Simulation summary

When a tungsten adatom on rhodium (111) is calculated with DFT-PBEsol, the shortest distance to an Rh atom at the most stable adsorption site is 2.28 Å, the elevation above the unadsorbed surface's outermost atom at the energetically lowest site is 1.66 Å, the Bader charge at the preferred adsorption site is 0.74 e, the adatom local spin magnetic moment, magnitude, by Hirshfeld analysis at the energetically most favourable site is 0.00 Bohr magnetons and the energy of the hcp hollow relative to the fcc hollow is -0.190 eV.